Computed values

We ran HSE06 on SrCaSi in Pnma and found that its theoretical electronic band gap is 0.83 eV.